Q: What does PBEsol give for polar Pca2₁ Hf$_{0.5}$Zr$_{0.5}$O$_{2}$ containing La on 6.25% of cation sites together with compensating O-site vacancies on 1.56% of O sites ((111) film, +1% biaxial strain, Hf$_{15}$Zr$_{15}$La$_{2}$O$_{63}$ SQS cell, homogeneous polarization switching with polar and spacer layers interchanged) (remark: the same calculation in r2SCAN+rVV10 missed its lab check; real films switch at far lower fields)?
A: The intrinsic coercive field for forward switching, from the steepest slope of the energy path is 9.4 MV/cm and the homogeneous-switching coercive field from the path's steepest slope, backward is 4.7 MV/cm.

Q: What does r2SCAN+rVV10//rev-vdW-DF2 give for the reaction H2O* → OH* + H* on Al-terminated γ-TiAl(110) (remark: the same calculation in rev-vdW-DF2 missed its lab check; the slab's lower magnetic state isn't used)?
A: The activation barrier relative to the adsorbed reactant is 0.40 eV and the E$_{TS}$ relative to the gas-phase reactant is -0.24 eV.

Task: estimate the r2SCAN result for Sn on Ga's site in wurtzite GaN in P63mc (charge +1).
Answer: on-site spring constant k$_{min}$ of tin in the most compliant direction 24.4 eV/Å², Sn self-force constant in the principal direction of intermediate stiffness 26.3 eV/Å² and on-site spring constant k$_{max}$ of tin in the direction of greatest stiffness 26.3 eV/Å²

Q: What does r2SCAN give for an O atom (bonded to 2 Ga and 1 Zn; 2.86 Å from the defect) at an O vacancy holding two H (charge +2; as one H on metal and a hydroxyl; the missing O was bonded to 1 Ga and 3 Zn; nearest metals Ga at 1.7 Å, Zn at 2.1 Å, Zn at 2.2 Å, Zn at 2.7 Å and Ga at 3.0 Å) in amorphous phase of In-Ga-Zn-O with 1:3:2 cation stoichiometry (remark: such values missed their lab check; a learned potential made the glass; includes a lasting rearrangement of the glass)?
A: The C_Q(¹⁷O) is 5.71 MHz and the electric-field-gradient (EFG) asymmetry η is 0.33.

Task: estimate the ωB97M-V//ωB97X-D3(BJ) result for gaseous WCp(CO) (name: carbonyl(cyclopentadienyl)tungsten) (remark: not checked against measurements; a ground state's spin is unsure).
Answer: vertical ionisation energy (VIE) 7.08 eV, IE_ad 6.49 eV and vertical EA 0.94 eV

Q: What does transition-state theory on r2SCAN+rVV10 give for the reaction OH* + BuNH2 → C4H10N* + H2O (BuNH2 = butylamine) on non-crystalline SiO$_{2}$ with 4.1 surface OH groups per square nanometer (cell footprint 1.45 nm², gas pressure set to 10 Pa) (remark: this method missed its lab check on sticking probabilities; a lower path may exist; one patch of a glass that a learned potential made; the slab has a lower form)?
A: The log₁₀ of the net reaction rate per surface site (s⁻¹) at 150 °C, side reactions ignored is -6.9, the log₁₀ of the net reaction rate per surface site (s⁻¹) at 250 °C, side reactions ignored is -5.0, the log₁₀ of the net reaction rate per surface site (s⁻¹) at 350 °C, side reactions ignored is -4.4 and the log₁₀ of the net reaction rate per surface site (s⁻¹) at 450 °C, side reactions ignored is -4.0.

Task: estimate the PBE0-D3(BJ)//ωB97X-D3(BJ) result for the gas-phase dissociative electron attachment e⁻ + AlCl(SMe) → AlCl + SMe⁻ (remark: not checked against measurements).
Answer: thermodynamic threshold (T = 0 K) 0.20 eV

Q: What does transition-state theory on rev-vdW-DF2//r2SCAN+rVV10 give for MoCl5 adsorbed on a full inhibitor layer of butanal (bound by butanal → C4H7O* + ½ H2; 5.6 per nm²), less one molecule per cell, on bare (100) face of TiN (cell footprint 1.78 nm², gas pressure set to 10 Pa) (remark: not checked against measurements; its electronic state is in doubt; the adsorbed precursor is ionized, so this holds only at about one per cell; with estimated vibrations)?
A: The log10(equilibrium coverage) of the molecularly adsorbed species at 400 °C, as a fraction of sites and with reactions neglected is -3.9.

Q: What does LAK on r2SCAN geometries give for an O atom (bonded to 1 In and 2 Ga at 1.81 to 2.05 Å) in amorphous In-Ga mixed oxide with a molar In-to-Ga ratio of 1:2 (quenched sample no. 1, free of defects) (remark: such values missed their lab check; a learned potential made the glass)?
A: The C_Q(¹⁷O) is 5.08 MHz.

Task: estimate the r2SCAN+SOC + Boltzmann transport with a constant relaxation time result for intermetallic BaHg in Pm$\bar{3}$m (r2SCAN-relaxed structure) (remark: the same calculation in r2SCAN missed its lab check on Hall coefficients for a constant mean free path; the mean Hall coefficient's sign depends on the scattering that is assumed).
Answer: ordinary Hall coefficient R$_{0}$ in the weak-field limit at 295 K (negative for electron-like carriers) -0.815 ×10⁻¹⁰ m³/C

Task: estimate the ωB97M-V//ωB97X-D3(BJ) result for the gas-phase dissociation Mo(NtBu)Cl⁻ → MoCl + NtBu⁻ (remark: not checked against measurements).
Answer: dissociation energy at 0 K 5.59 eV

Task: estimate the rev-vdW-DF2 result for the reaction Rh(acac)(CO)2(g) + 3 O2(g) → Rh(s) + 3 CO2(g) + 4 CO(g) + 7/2 H2(g) (acac: acetylacetonate) (remark: this method missed its lab check, putting depositions too far uphill).
Answer: electronic energy change of the reaction, ΔE -7.33 eV, ΔG$_{rxn}$ (200 °C, each gas at 1 bar) -12.27 eV, ΔG$_{rxn}$ (300 °C, each gas at 1 bar) -13.12 eV and ΔG$_{rxn}$ (400 °C, each gas at 1 bar) -13.98 eV